First-principles data

aluminium nitride (space group Fm-3m, #225), -3% biaxial strain parallel to (110)
functional: MEAM (force field)
energy relative to the unstrained cell: 36.38 meV/atom
mean in-plane stress, positive in tension: -24.58 GPa

TaSnS4, two-dimensional crystal, biaxial in-plane strain ε = +2.4%
functional: DFT (LDA)
remark: doubtful
energy relative to the unstrained cell: 10.54 meV/atom

vacancy-ordered double perovskite Rb2SnCl6 (space group Fm-3m), -3% uniaxial strain along [110]
functional: DFT-r2SCAN
energy relative to the unstrained cell: 2.040 meV/atom
uniaxial stress, positive in tension: -0.797 GPa

Pb5SSeTe3 (space group I4mm), +1.6% uniaxial strain along [001], other dimensions held
functional: DFT (LDA)
energy relative to the unstrained cell: 1.999 meV/atom
uniaxial stress, positive in tension: 1.210 GPa